Calculated properties

When Al<sub>2</sub>Ti<sub>2</sub>Se<sub>4</sub>S<sub>3</sub> [P-3m1, No. 164] is calculated with vdW-DF3-opt2, the formation energy is -1.14 eV per atom. When the lithium praseodymium aluminum oxide Li<sub>2</sub>PrAlO<sub>4</sub> [I-42m, No. 121] is calculated with r2SCAN, the formation energy is -2.96 eV per atom.